{"compound": "Ru(cyclo[C(CH2CH2)CHCHCHCH])(EtCp) adsorbed on Ru(10-11)", "method": "r2SCAN+rVV10//rev-vdW-DF2", "remark": "the same calculation in rev-vdW-DF2 missed its lab check; some starts fell apart, so it may be short-lived", "ΔE_f (vs. Ru(s), CH4(g), H2(g)) [eV]": 11.83}
{"compound": "amorphous InGaZnO4", "system": "Zn atom (neighbours O at 1.86, 1.87 and 1.92 Å; nearest metal Zn at 3.08 Å; 2.21 Å from the defect) at an O vacancy (charge +2; the missing O was bonded to 1 In, 1 Ga and 1 Zn; nearest metals In at 2.1 Å, Zn at 2.2 Å, Ga at 2.4 Å, Zn at 2.9 Å and Zn at 3.0 Å)", "method": "LAK on r2SCAN geometries", "remark": "such values missed their lab check; a learned potential made the glass", "C_Q (e²qQ/h) of ⁶⁷Zn [MHz]": 58.3, "electric field gradient asymmetry parameter": 0.35}
{"compound": "H-covered Ge(001)-2×1", "system": "band of the symmetric Ge-H stretch of GeH2 bonded to two Ge (2 modes per cell) at the reacting site before the step H* + H* → H2(g) (with both atoms from the first of two neighbouring top atoms that aren't dimerised (GeH-H and GeH-H); each site atom also has an outer H), 2.6 nm² cell", "method": "r2SCAN+rVV10", "average length of the bonds undergoing the stretching vibration [angstrom]": 1.540, "Cartesian spring constant between the bonded atoms along the internuclear axis [eV/Å²]": 14.9}
{"compound": "dissociative ionization of gaseous CH2Cl into CH2 + Cl⁺ + 2 e⁻ by electron impact", "method": "CCSD(T)//ωB97X-D3(BJ)", "remark": "not checked against measurements", "thermodynamic threshold energy at 0 K [eV]": 16.89}
{"compound": "bare TiN(100)", "system": "dicarbonyl(methylcyclopentadienyl)(nitrosyl)molybdenum adsorbed on a full inhibitor layer of bis(dimethylamino)dimethylsilane (bound by SiMe2(NMe2)2 → SiC4H12N* + C2H6N*; 1.1 per nm²), less one molecule per cell,, 1.78 nm² cell, gas at 10 Pa", "method": "transition-state theory on r2SCAN+rVV10", "remark": "not checked against measurements; its electronic state is in doubt; with estimated vibrations", "log₁₀ of the equilibrium fractional surface coverage of the undissociated molecule at 250 °C, reactions excluded": 0.0}
{"compound": "α-aluminum oxide", "space_group": "#167", "system": "C at an interstitial site, charge +1, spin 1/2, about C1 symmetry, nucleus: Al with 5 O at 1.80 to 2.06 Å and 1 C at 1.86 Å, 1.86 Å from the atom with the most spin", "method": "hybrid DFT (HSE06)", "remark": "this charge is never the stable one; the isotropic part lacks core polarization", "smallest-magnitude principal value of the ²⁷Al hyperfine tensor [MHz]": -17.3, "aluminum-27 A-tensor principal value ranked second by magnitude [MHz]": -24.8, "principal ²⁷Al hyperfine coupling of largest magnitude [MHz]": -27.3}
{"compound": "gaseous ZrCpCl3⁺", "system": "doublet, cation of: trichloro(cyclopentadienyl)zirconium", "method": "ωB97X-D3(BJ)", "narrowest Cl-Zr-Cp angle [deg]": 103, "largest Cl–Zr–cyclopentadienyl angle [deg]": 113}
{"compound": "isolated neutral V–Pd diatomic system", "system": "ΔE = E_pair − ΣE_atom, lowest electronic state identified", "method": "scalar-relativistic r2SCAN", "remark": "not checked against measurements; r2SCAN's free V atom has a configuration that isn't the lowest in CCSD(T)", "E_int at R = 1.5 Å [eV]": 7.180, "E_int at R = 1.6 Å [eV]": 3.299, "E_int at R = 1.8 Å [eV]": -0.632, "E_int at R = 2 Å [eV]": -2.146}
{"compound": "amorphous SiO2 with 4.1 OH per nm²", "system": "reaction [CO2]H* + RuO4 → [CO2]ORuO2(OH)* at a full inhibitor layer of HCOOH (bound by HCOOH + OH* → CHO2* + H2O; 4.1 per nm²), 1.45 nm² cell", "method": "r2SCAN+rVV10", "remark": "not checked against measurements; an unconfirmed saddle; one patch of a glass that a learned potential made; the slab has a lower form", "E_TS relative to the separated reactants [eV]": 0.09, "ΔE‡ (from the adsorbed state) [eV]": 0.82}
{"compound": "GaF3(01-12), fivefold site", "system": "reaction Ga* + 3 F* + 3 SiI4(g) → Ga vacancy + GaI3(g) + 3 SiFI3(g) at a top Ga atom (originally bonded to 5 F), in-plane supercell area: 2.01 nm2", "method": "RPBE//r2SCAN+rVV10", "remark": "r2SCAN+rVV10 missed its lab check on which materials etch", "overall reaction energy per removed atom [eV]": -0.85}
{"compound": "Zr(NEtMe)4 adsorbed on hydroxylated hexagonal La2O3(0001), with 10.0 OH per nm²", "system": "intact molecule, surface coverage 0.83 nm^-2", "method": "rev-vdW-DF2//r2SCAN+rVV10", "remark": "not checked against measurements; one of several forms of this termination; the surface is metastable, as it has a lower form; a bond of the surface opens", "adsorption energy, defined as E(adsorbate/surface) − E(surface) − E(free adsorbate) [eV]": -1.50}
{"compound": "silicon (100) surface in the 2×1 reconstruction with one chlorine atom bonded to each dimer atom", "system": "C atom (in C11H13Hf; bonded to 3 H and Hf) of reacted HfCp2Me2 (split into C11H13ClHf (with Cl from the slab, with no bond to the surface) and CH3 (on Si)), 0.85 nm⁻² coverage", "method": "r2SCAN+rVV10", "remark": "other products may be lower", "bond distance R(C–H) [angstrom]": 1.09, "bond distance R(C–Hf) [angstrom]": 2.24, "vertical distance above the highest heavy atom of the adsorbate-free surface [angstrom]": 5.9}
{"compound": "fluorine substituting for oxygen in amorphous indium gallium zinc oxide (In:Ga:Zn = 3:1:1)", "system": "charge +1, as a fluoride ion, with F bonded to In at 2.17 Å, In at 2.39 Å, In at 2.62 Å, In at 2.64 Å", "method": "DFT (r2SCAN)", "remark": "a learned potential made the glass; a lower form of another sort isn't counted", "highest local vibrational mode frequency of the defect (harmonic, frozen host) [cm⁻¹]": 330, "QTAIM charge of that F atom [e]": -0.82}
{"compound": "HfO2 (amorphous, 6.7 surface OH per nm²)", "system": "Al atom (bonded to O and 2 C, and to O of the surface) of intact adsorbed AlMe2(OiPr), 0.84 nm⁻² coverage", "method": "PBEsol ΔSCF on r2SCAN+rVV10 geometries", "remark": "its lab check passed, but had no case like this; one small patch, and a learned potential made the glass; its calibration, in a metal, may not carry over", "Al 2p3/2 core-electron binding energy (CEBE) from the adsorbate-free substrate's vacuum level on a scale anchored to one measured line [eV]": 77.30}
{"compound": "WF6/fluorinated m-ZrO2(-111) (18.0 F nm⁻²)", "system": "intact molecule, surface coverage 0.75 nm^-2", "method": "rev-vdW-DF2//r2SCAN+rVV10", "remark": "not checked against measurements; the surface is metastable, as it has a lower form", "adsorption energy, defined as E(adsorbate/surface) − E(surface) − E(free adsorbate) [eV]": -0.28}
{"compound": "amorphous In-Ga-Zn-O (In:Ga:Zn = 2:1:2)", "system": "H atom (of a hydroxyl; nearest O at 0.979 and 1.97 Å; its O has Zn at 1.93 Å (which has 4 O), Zn at 2.07 Å (4 O), In at 2.43 Å (5 O)) at interstitial H (charge +1; as a hydroxyl; nearest metals Zn at 2.4 Å, Zn at 2.5 Å, In at 2.8 Å, Ga at 3.0 Å and In at 3.1 Å)", "method": "LAK on r2SCAN geometries", "remark": "such values missed their lab check, which had only other elements; a learned potential made the glass", "²H quadrupole coupling constant C_Q [MHz]": 0.255, "electric field gradient asymmetry parameter": 0.08}
{"compound": "Zr5Sn3N", "space_group": "P63/mcm", "system": "r2SCAN structure", "method": "hybrid DFT (HSE06)", "G/A (ballistic) across (0001) [×10¹⁵ S/m²]": 0.346, "G/A (ballistic) across (10-10) [×10¹⁵ S/m²]": 0.237, "G/A (ballistic) across (11-20) [×10¹⁵ S/m²]": 0.239, "G/A (ballistic) across (10-11) [×10¹⁵ S/m²]": 0.320}
{"compound": "gallium(III) phosphide (GaP)", "space_group": "#216", "system": "antiphase domain boundary on (110), electron-doped to 10×10²⁰ free carriers/cm³, after lateral sliding from ideal registry", "method": "PBEsol on r2SCAN geometries", "remark": "not checked against measurements", "fault energy per unit area [mJ/m²]": 467}
{"compound": "an intermediate of the gas-phase silylation RuCp2 + SiH4 → Ru(SiH3)Cp + CpH", "system": "singlet, whose only reacting bonds are the old Ru-C and the new Ru-Si", "method": "ωB97X-D3(BJ)", "interatomic distance R(Ru-C) for the bond cleaved during the reaction [angstrom]": 2.13, "Mayer bond index of the Ru-C bond that the reaction cleaves": 1.78, "interatomic distance R(H-Si) for the bond cleaved during the reaction [angstrom]": 2.15, "Mayer bond index of the H-Si bond that the reaction cleaves": 0.17, "Ru–Si separation for the bond created by the reaction [angstrom]": 2.34, "Mayer bond order of the new Ru–Si bond made by the reaction": 0.88}
{"compound": "silicon nitride (Si3N4)", "space_group": "#176", "system": "β-Si3N4 structure, uniaxial strain perpendicular to (0001), in-plane lattice parameters fixed", "method": "DFT (r2SCAN)", "minimum eigenvalue of the acoustic tensor at 21% tensile strain [GPa]": 52.3}
{"compound": "the gas-phase dissociation HfF(NMe2)2 → Hf(NMe2)2 + F", "method": "PBE0-D3(BJ)//ωB97X-D3(BJ)", "remark": "not checked against measurements", "bond dissociation energy (BDE) at 0 K [eV]": 6.74}
{"compound": "aluminum nitride (AlN)", "system": "Ge replacing Al, charge +1, atom: N with 1 Ge at 1.87 Å and 3 Al at 1.92 to 1.94 Å, 1.9 Å from the defect", "method": "r2SCAN ΔSCF", "remark": "such values missed their lab check", "binding-energy shift of the N 1s photoemission peak from its position in the defect-free material [eV]": 1.22, "N 1s initial-state CLS vs. defect-free bulk [eV]": 1.40, "final-state relaxation contribution to the N 1s BE shift from the perfect-lattice value [eV]": -0.18}
{"compound": "the gas-phase dissociative ionization e⁻ + SiCl(NH2) → Si(NH2) + Cl⁺ + 2 e⁻", "method": "B2GP-PLYP-D3(BJ)//ωB97X-D3(BJ)", "remark": "not checked against measurements", "thermodynamic threshold energy at 0 K [eV]": 17.34}
{"compound": "an O vacancy with added H near the interface of amorphous SiO2 on amorphous InGaZnO4 (model 2)", "system": "5.7 Å into the amorphous SiO2 from interface 1", "method": "HISS", "remark": "one site in one model; the passivant doesn't stay bonded at the defect; its depth differs with its charge; not checked against measurements", "passivation reaction energy referenced to H2 molecules, with the Fermi level at mid-gap of amorphous InGaZnO4 (negative = exothermic) [eV]": -1.60}